With PET-OMAD-S (machine-learned potential), we obtain for a (11-20)-oriented surface of In2NP (space group #160) (7.6 Å film) a surface energy σ of 0.58 J/m^2.
With r2SCAN, we obtain for a (0 0 1)-oriented surface of fcc Ti (8.2 Å film) a N(E) within ~0.2 eV of E_F of 1.389 states/eV per atom.
Calculations on a (0 1 0)-oriented surface of ordered Cd0.6Hg0.2Zn0.2Te (space group #8) (6.8 Å film) with PBE yield an E_vac − E_VBM of 5.10 eV.
With PBE, we obtain for MgLaTl (space group P-62m) a single-crystal elastic constant C33 of 81.91 GPa and a single-crystal elastic constant C44 of 41.81 GPa.